DFT results

1. pristine Mo(110), reaction MoCl5 → MoCl4* + Cl* at a full inhibitor layer of N,N-dimethylaniline (bound by PhNMe2 → C8H10N* + ½ H2; 2.0 per nm²), supercell area 1.54 nm², p_gas = 10 Pa: transition-state theory on optB88-vdW//r2SCAN+rVV10 (remark: not checked against measurements; with estimated vibrations) log10 of the gross forward rate per site in s⁻¹ at 400 °C, not corrected for the reverse reaction 4.1
2. a-InGaZnO₄ at a low density of 4.75 g/cm³, O atom (bonded to 2 In and 2 Zn; to 1 In and 2 Zn without the defect; 3.41 Å from the defect) at an O vacancy (charge +2; the missing O was bonded to 3 In; nearest metals In at 2.3 Å, In at 2.5 Å, In at 2.7 Å, Ga at 3.2 Å and Ga at 3.6 Å): DFT-r2SCAN (remark: not checked against measurements; a learned potential made the glass; without the cell's charged background, about 0.2 eV higher per unit of positive charge; with the core hole its sign may differ) O 1s binding energy shift in the initial-state approximation, relative to the O mean in the pristine film 0.56 eV, O 1s BE shift (initial state only, same atom, defective minus pristine) 0.88 eV
3. alpha-quartz SiO2 [P3221], S migration by the vacancy mechanism, path: the lowest for long-range travel along one line, on O's site, paired with a vacancy of O, charge 0: DFT-PBEsol (remark: a rival form or path lies close; not checked against measurements) ΔVm (> 0 if the migration barrier rises under compression) -2.9 Å³, rate of change of the diffusion barrier with equibiaxial tensile strain in the (001) plane 44 meV/%, lower limit over orientations of the slope of hopping barrier versus tensile strain, uniaxial loading along [100] -38 meV/%, max. dE_m/dε over orientations (uniaxial stress ∥ [100], tensile ε > 0) 107 meV/%
4. 3C-SiC [F-43m], Gd on Si's site, charge -1, no free-carrier scattering: r2SCAN + T-matrix and Boltzmann transport (remark: this method missed its lab check on dopants that give free carriers; the defect's scattering is probably a little low) lattice contribution to the thermal conductivity at 300 K with 1 × 10¹⁷ defects per cm³ 500 W m⁻¹ K⁻¹, lattice thermal conductivity κL (300 K, 1e18 defects/cm³) 473 W m⁻¹ K⁻¹, lattice thermal conductivity (LTC) with 1 × 10^19 defects/cm^3 at T = 300 K 367 W m⁻¹ K⁻¹, κph (T = 300 K, N_def = 1 × 10²⁰ cm⁻³) 169 W m⁻¹ K⁻¹
5. amorphous phase of In-Ga-Zn-O with 2:1:1 cation stoichiometry, O atom (bonded to 2 In and 2 Zn; 2.93 Å from the defect) at interstitial H (charge -1; as H on metal; nearest metals Zn at 1.6 Å, In at 2.0 Å, In at 2.4 Å, Zn at 2.8 Å and Ga at 3.7 Å): HSE06 on r2SCAN geometries (remark: such values missed their lab check; a learned potential made the glass; usually not the lowest form at this charge; includes a lasting rearrangement of the glass) ¹⁷O quadrupolar coupling constant C_Q -1.79 MHz
6. clean Cu(111) surface after uptake of 9.1 H atoms/nm², removal of one surface atom as Cu(g), periodic surface cell, 0.66 nm² in area: rev-vdW-DF2//r2SCAN+rVV10 (remark: not checked against measurements; an upper bound) minimum removal energy over the sites sampled, any ligands coming from the surface 4.49 eV
7. hexagonal Ru [P6₃/mmc], random distribution of interstitial boron, N_defects/N_sites = 12.0/100: DFT-PBEsol root-mean-square displacement of atoms from their ideal lattice positions 0.15 Å, largest principal strain against the perfect crystal at equal volume (in any cell, uncertain by up to 2 points) 1.2 %, mean coordination number (CN) of an interstitial with Ru atoms 6
8. hexagonal TaN (tantalum nitride) [P6̄m2], random vacancies on the N sublattice, 2.9 defects per 100 lattice sites, i.e. 6% of the N sublattice: r2SCAN on PBEsol geometries N(EF) 0.17 states/(eV atom)
9. short-circuited Ru(0001)/Hf₀.₅Zr₀.₅O₂(111)/Ru(0001) capacitor with a polar Pca2_1 film, 6 cation planes thick, ordered alloy, hcp Ru strained to fit the film, abrupt single-domain model, polarization counted from cubic fluorite, with 1/2 O added and 1/2 H added for each outermost cation at its top interface: r2SCAN+rVV10 (remark: not checked against measurements) change in mean electron barrier of both interfaces on polarization reversal (Pup − P_down) 0.10 eV, energy difference between the two polarisation directions (upward minus downward) -0.55 J/m², bias VTE on the top electrode for degenerate ±P states (linear approximation) 0.75 V
10. amorphous WO3 with 4.1 OH per nm² (a model of tungsten's native oxide), reaction O-H* + MoO2Cl2 → O-MoO2Cl* + HCl at a full inhibitor layer of bis(dimethylamino)dimethylsilane (bound by SiMe2(NMe2)2 + 2 H* → SiC4H13N* + C2H7N; 2.0 per nm²), less one molecule per cell,, 1.46 nm² cell, gas at 10 Pa: transition-state theory on optB88-vdW//r2SCAN+rVV10 (remark: not checked against measurements; from a constrained structure, not a true saddle; one patch of a glass that a learned potential made; with estimated vibrations) Arrhenius activation energy for reaction from the adsorbed state (400 °C) 0.49 eV, log10 k_fwd (k_fwd in s⁻¹, adsorbed reactant) at 400 °C 9.5, lg(k_rev/s⁻¹), T = 400 °C 10.1, log10 of the reaction probability per surface collision at 400 °C 0.0
11. 180° polarization domain wall on (112̄0) in wurtzite-structure GaP, a-plane (armchair) inversion domain boundary, +3% basal-plane biaxial strain: DFT-r2SCAN (remark: not checked against measurements) domain wall formation energy (DWE) 231.6 mJ/m², Peierls energy barrier for one-step translation of the whole domain wall 263.4 mJ/m², polarization jump across the domain wall 178.7 μC/cm²
12. Zr5Sb3As [P63/mcm], r2SCAN structure: DFT-HSE06 vF (Fermi-surface average) 4.40 ×10⁵ m/s